Computed values

At the DFT (r2SCAN) level, Sr2MgZn4Sn3 (space group P-4m2) shows a colour CIELAB (L*) of 79, a colour CIELAB (a*) of 1, a colour CIELAB (b*) of 0.00 and a colour CIELAB (C*) of 1.

At the DFT (r2SCAN) level, VFe4Sn (space group F-43m) shows a colour CIELAB (L*) of 80, a colour CIELAB (a*) of 2, a colour CIELAB (b*) of 1 and a colour CIELAB (C*) of 2.

According to DFT (r2SCAN), tetragonal In2 La1 Rh2 (space group P4/nmm) has a colour CIELAB (L*) of 81, a colour CIELAB (a*) of -2, a colour CIELAB (b*) of 2 and a colour CIELAB (C*) of 3.

According to DFT (r2SCAN), orthorhombic B4 Nb1 Ti3 (space group Amm2) has a colour CIELAB (L*) of 74, a colour CIELAB (a*) of 3, a colour CIELAB (b*) of 2 and a colour CIELAB (C*) of 4.

According to DFT (r2SCAN), tetragonal In1 Pt6 Ta1 (space group P4/mmm) has a colour CIELAB (L*) of 82, a colour CIELAB (a*) of 1, a colour CIELAB (b*) of -4 and a colour CIELAB (C*) of 4.

According to DFT (r2SCAN), Ti3Ru4Ga (space group R-3m) has a colour CIELAB (L*) of 81, a colour CIELAB (a*) of 0.00, a colour CIELAB (b*) of 0.00 and a colour CIELAB (C*) of 0.00.

At the DFT (r2SCAN) level, ScPt2In7 (space group I4/mmm) shows a colour CIELAB (L*) of 83, a colour CIELAB (a*) of -1, a colour CIELAB (b*) of -2 and a colour CIELAB (C*) of 2.

According to DFT (r2SCAN), tetragonal Au5 Hf3 (space group P4/mmm) has a colour CIELAB (L*) of 74, a colour CIELAB (a*) of 2, a colour CIELAB (b*) of 0.00 and a colour CIELAB (C*) of 2.

According to DFT (r2SCAN), cubic Rh1 Ta1 Ti1 W1 (space group F-43m) has a colour CIELAB (L*) of 85, a colour CIELAB (a*) of -5, a colour CIELAB (b*) of 2 and a colour CIELAB (C*) of 6.

At the DFT (r2SCAN) level, NbMn3Rh4 (space group P4/mmm) shows a colour CIELAB (L*) of 79, a colour CIELAB (a*) of 2, a colour CIELAB (b*) of -1 and a colour CIELAB (C*) of 2.

At the DFT (r2SCAN) level, trigonal Ba1 Mg2 Sn2 Sr1 (space group P-3m1) shows a colour CIELAB (L*) of 78, a colour CIELAB (a*) of -3, a colour CIELAB (b*) of 9 and a colour CIELAB (C*) of 9.

At the r2SCAN+rVV10 level, orthorhombic As1 Sb3 (space group Pmm2) shows a colour CIELAB (L*) of 89, a colour CIELAB (a*) of -2, a colour CIELAB (b*) of -1 and a colour CIELAB (C*) of 2.

According to DFT (r2SCAN), hexagonal Cu1 Ti5 (space group P-62m) has a colour CIELAB (L*) of 82, a colour CIELAB (a*) of 0.00, a colour CIELAB (b*) of 5 and a colour CIELAB (C*) of 5.

At the r2SCAN+rVV10 level, trigonal Mo2 S4 Se2 Ti1 (space group P3m1) shows a colour CIELAB (L*) of 67, a colour CIELAB (a*) of -2, a colour CIELAB (b*) of -7 and a colour CIELAB (C*) of 7.

At the DFT (r2SCAN) level, cubic Cu1 Rh1 V6 (space group Pm-3) shows a colour CIELAB (L*) of 86, a colour CIELAB (a*) of -2, a colour CIELAB (b*) of 6 and a colour CIELAB (C*) of 6.

At the DFT (r2SCAN) level, tetragonal Cr1 Zn12 (space group I4/mmm) shows a colour CIELAB (L*) of 87, a colour CIELAB (a*) of -1, a colour CIELAB (b*) of -3 and a colour CIELAB (C*) of 3.